DFT results

Within rev-vdW-DF2, GaS (space group R-3m) (+2.4% uniaxial strain along [11-20]) is found to have an electron effective mass of 0.17 m_e.